formula, system, theory, remark, result
amorphous GaZnO_x (Ga/Zn = 2/1), "Ga atom (bonded to 5 O; 3.51 Å from the defect) at an O vacancy holding two H (charge +2; as one H on metal and a hydroxyl; the missing O was bonded to 2 Ga and 1 Zn; nearest metals Ga at 1.7 Å, Zn at 2.0 Å, Ga at 2.5 Å, Zn at 2.9 Å and Ga at 3.1 Å)", HSE06 on r²SCAN geometries, such values missed their lab check; a learned potential made the glass; includes a lasting rearrangement of the glass, quadrupole coupling C_Q of ⁷¹Ga -14.1 MHz
amorphous InGaO_x (In/Ga = 1/2), "Ga atom (bonded to 4 O; 3.14 Å from the defect) at interstitial H (charge -1; as a hydroxyl; nearest metals Ga at 2.5 Å, Ga at 2.6 Å, In at 2.8 Å, In at 3.0 Å and In at 3.1 Å)", r²SCAN, "such values missed their lab check; a learned potential made the glass; metals trap two of the electrons, and in HSE06 such forms are almost never as stable as charge +1; includes a lasting rearrangement of the glass", quadrupole coupling C_Q of ⁷¹Ga 13.6 MHz; field-gradient asymmetry η 0.43
amorphous InGaO_x (In/Ga = 1/5), "Ga atom (bonded to 5 O; 3.59 Å from the defect) at an O vacancy holding one H (charge +1; as H on metal; the missing O was bonded to 3 Ga; nearest metals Ga at 1.9 Å, Ga at 2.2 Å, Ga at 2.5 Å, Ga at 3.4 Å and Ga at 3.4 Å)", r²SCAN, such values missed their lab check; a learned potential made the glass; includes a lasting rearrangement of the glass, quadrupole coupling C_Q of ⁷¹Ga -14.3 MHz; field-gradient asymmetry η 0.54
amorphous InGaO_x (In/Ga = 1/1), "Ga atom (bonded to 4 O; 2.45 Å from the defect) at interstitial H (charge +1; as a hydroxyl; nearest metals In at 2.4 Å, Ga at 2.4 Å, Ga at 2.5 Å, In at 2.6 Å and In at 3.8 Å)", HSE06 on r²SCAN geometries, such values missed their lab check; a learned potential made the glass, quadrupole coupling C_Q of ⁷¹Ga 19.2 MHz
"In-Ga-Zn oxide (amorphous, 1:4:1 metal atomic ratio)", "Ga atom (bonded to 4 O; 3.84 Å from the defect) at an O vacancy holding two H (charge +2; as one H on metal and a hydroxyl; the missing O was bonded to 2 Ga and 1 Zn; nearest metals Ga at 1.8 Å, Ga at 1.9 Å, Zn at 2.6 Å, Ga at 2.9 Å and Ga at 3.7 Å)", r²SCAN, such values missed their lab check; a learned potential made the glass, quadrupole coupling C_Q of ⁷¹Ga 21.1 MHz; field-gradient asymmetry η 0.70
amorphous In-Ga-Zn oxide (In:Ga:Zn = 2:3:1), "Ga atom (bonded to 4 O; 3.90 Å from the defect) at interstitial H (charge -1; as H on metal; nearest metals Ga at 1.7 Å, Zn at 1.8 Å, Ga at 2.7 Å, Ga at 3.1 Å and In at 3.2 Å)", r²SCAN, such values missed their lab check; a learned potential made the glass; usually not the lowest form at this charge, quadrupole coupling C_Q of ⁷¹Ga -8.9 MHz; field-gradient asymmetry η 0.74
"In-Ga-Zn oxide (amorphous, 1:3:6 metal atomic ratio)", "Ga atom (bonded to 4 O; 3.85 Å from the defect) at interstitial H (charge -1; as H on metal; nearest metals Zn at 1.6 Å, Zn at 1.7 Å, Zn at 2.9 Å, Zn at 3.1 Å and Zn at 3.2 Å)", r²SCAN, such values missed their lab check; a learned potential made the glass; usually not the lowest form at this charge; includes a lasting rearrangement of the glass, quadrupole coupling C_Q of ⁷¹Ga 5.3 MHz; field-gradient asymmetry η 0.62
amorphous InGaO_x (In/Ga = 2/1), "Ga atom (bonded to 5 O at 1.83 to 2.06 Å), pristine structure from quench run 6", r²SCAN with semicore states, such values missed their lab check; a learned potential made the glass, quadrupole coupling C_Q of ⁷¹Ga -17.2 MHz
"In-Ga-Zn oxide (amorphous, 1:2:1 metal atomic ratio)", "Ga atom (neighbours O at 1.84, 1.85, 1.87 and 1.90 Å; nearest metal Ga at 2.80 Å; 1.93 Å from the defect) at an O vacancy (charge +2; the missing O was bonded to 2 Ga and 1 Zn; nearest metals Ga at 1.9 Å, Zn at 2.3 Å, Ga at 2.6 Å, Zn at 3.2 Å and Zn at 3.2 Å)", HSE06 on r²SCAN geometries, such values missed their lab check; a learned potential made the glass, quadrupole coupling C_Q of ⁷¹Ga 26.3 MHz; field-gradient asymmetry η 0.49
amorphous In-Ga oxide (In:Ga = 3:1), "Ga atom (bonded to 4 O; 3.54 Å from the defect) at an O vacancy (charge +2; the missing O was bonded to 2 In and 1 Ga; nearest metals Ga at 2.3 Å, In at 2.5 Å, In at 2.5 Å, Ga at 2.6 Å and In at 2.9 Å)", LAK on r²SCAN geometries, such values missed their lab check; a learned potential made the glass, quadrupole coupling C_Q of ⁷¹Ga 11.9 MHz
"In-Ga-Zn oxide (amorphous, 1:1:4 metal atomic ratio)", "Ga atom (bonded to 4 O at 1.85 to 1.90 Å), pristine structure from quench run 5", r²SCAN with semicore states, "such values missed their lab check; a learned potential made the glass; the sign means little, as η is near 1", quadrupole coupling C_Q of ⁷¹Ga -11.8 MHz
underdense amorphous InGaZnO4 of density 5.24 g/cm³, "Ga atom (bonded to 4 O; to 5 O without the defect; 1.95 Å from the defect) at an O vacancy (charge +2; the missing O was bonded to 1 In and 2 Ga; nearest metals Ga at 2.0 Å, In at 2.6 Å, Zn at 2.8 Å, Ga at 2.8 Å and Ga at 3.2 Å)", HSE06 on r²SCAN geometries, such values missed their lab check; a learned potential made the glass; includes a lasting rearrangement of the glass, quadrupole coupling C_Q of ⁷¹Ga 9.3 MHz
am-Ga2O3, "Ga atom (bonded to 6 O at 1.92 to 2.12 Å), pristine structure from quench run 7", LAK on r²SCAN geometries, such values missed their lab check; a learned potential made the glass, quadrupole coupling C_Q of ⁷¹Ga -17.9 MHz
amorphous GaZnO_x (Ga/Zn = 5/1), "Ga atom (bonded to 5 O; 3.04 Å from the defect) at an O vacancy holding two H (charge +2; as one H on metal and a hydroxyl; the missing O was bonded to 3 Ga; nearest metals Ga at 1.6 Å, Ga at 2.6 Å, Ga at 3.0 Å, Ga at 3.3 Å and Ga at 3.3 Å)", r²SCAN, such values missed their lab check; a learned potential made the glass, quadrupole coupling C_Q of ⁷¹Ga -15.4 MHz; field-gradient asymmetry η 0.28
amorphous In-Ga-Zn oxide (In:Ga:Zn = 3:2:1), "Ga atom (neighbours O at 1.80, 1.85, 1.87 and 1.93 Å; nearest metal In at 3.11 Å; 2.45 Å from the defect) at interstitial H (charge +1; as a hydroxyl; nearest metals Ga at 2.4 Å, Zn at 2.7 Å, In at 2.7 Å, Ga at 2.8 Å and In at 3.2 Å)", HSE06 on r²SCAN geometries, such values missed their lab check; a learned potential made the glass, quadrupole coupling C_Q of ⁷¹Ga -22.6 MHz; field-gradient asymmetry η 0.75
amorphous GaZnO_x (Ga/Zn = 1/5), "Ga atom (neighbours O at 1.84, 1.85 and 1.87 Å; H at 1.62 Å; nearest metal Zn at 2.95 Å; 1.62 Å from the defect) at an O vacancy holding two H (charge 0; as two H on metals; the missing O was bonded to 2 Ga and 1 Zn; nearest metals Ga at 1.8 Å, Zn at 2.0 Å, Ga at 2.8 Å, Zn at 3.2 Å and Zn at 3.3 Å)", r²SCAN, such values missed their lab check; a learned potential made the glass; includes a lasting rearrangement of the glass, quadrupole coupling C_Q of ⁷¹Ga -6.7 MHz; field-gradient asymmetry η 0.63
"In-Ga-Zn oxide (amorphous, 5:1:3 metal atomic ratio)", "Ga atom (bonded to 4 O; 3.85 Å from the defect) at an O vacancy holding one H (charge +1; as H on metal; the missing O was bonded to 4 In; nearest metals In at 2.0 Å, In at 2.0 Å, In at 2.3 Å, In at 3.6 Å and In at 3.6 Å)", r²SCAN, "such values missed their lab check; a learned potential made the glass; the sign means little, as η is near 1", quadrupole coupling C_Q of ⁷¹Ga -20.5 MHz; field-gradient asymmetry η 0.91
"In-Ga-Zn oxide (amorphous, 3:1:1 metal atomic ratio)", "Ga atom (bonded to 4 O; 3.60 Å from the defect) at an O vacancy holding one H (charge +1; as H on metal; the missing O was bonded to 2 In and 2 Zn; nearest metals Zn at 1.7 Å, Zn at 1.8 Å, In at 2.5 Å, In at 2.7 Å and Zn at 3.6 Å)", HSE06 on r²SCAN geometries, such values missed their lab check; a learned potential made the glass, quadrupole coupling C_Q of ⁷¹Ga 11.5 MHz
"In-Ga-Zn oxide (amorphous, 2:1:2 metal atomic ratio)", "Ga atom (bonded to 4 O at 1.80 to 1.88 Å), pristine structure from quench run 6", r²SCAN with semicore states, such values missed their lab check; a learned potential made the glass, quadrupole coupling C_Q of ⁷¹Ga -17.5 MHz
amorphous Ga-Zn oxide (Ga:Zn = 1:2), "Ga atom (bonded to 4 O; 3.72 Å from the defect) at an O vacancy holding two H (charge +2; as one H on metal and a hydroxyl; the missing O was bonded to 2 Ga and 1 Zn; nearest metals Ga at 1.9 Å, Ga at 1.9 Å, Ga at 2.9 Å, Zn at 3.0 Å and Zn at 3.3 Å)", LAK on r²SCAN geometries, such values missed their lab check; a learned potential made the glass, quadrupole coupling C_Q of ⁷¹Ga 16.4 MHz
"In-Ga-Zn oxide (amorphous, 1:1:2 metal atomic ratio)", "Ga atom (bonded to 4 O; 3.91 Å from the defect) at an O vacancy with one H 2.1 Å away (charge -1; as H on metal; the missing O was bonded to 1 Ga and 3 Zn; the metals nearest to the vacant site are Ga at 1.5 Å, Zn at 1.7 Å, Zn at 1.8 Å, Zn at 2.0 Å and Zn at 3.3 Å)", r²SCAN, "such values missed their lab check; a learned potential made the glass; it may ionize in a larger cell; metals trap two of the electrons, and in HSE06 such forms are almost never as stable as charge +1", quadrupole coupling C_Q of ⁷¹Ga 14.6 MHz; field-gradient asymmetry η 0.73
amorphous In-Ga-Zn oxide (In:Ga:Zn = 2:1:3), "Ga atom (bonded to 4 O; 2.88 Å from the defect) at an O vacancy with one H 2.6 Å away (charge -1; as H on metal; the missing O was bonded to 3 In and 1 Zn; the metals nearest to the vacant site are In at 1.8 Å, Zn at 2.3 Å, In at 2.3 Å, In at 2.6 Å and Zn at 2.8 Å)", r²SCAN, "such values missed their lab check; a learned potential made the glass; it may ionize in a larger cell; metals trap two of the electrons, and in HSE06 such forms are almost never as stable as charge +1", quadrupole coupling C_Q of ⁷¹Ga -10.1 MHz; field-gradient asymmetry η 0.88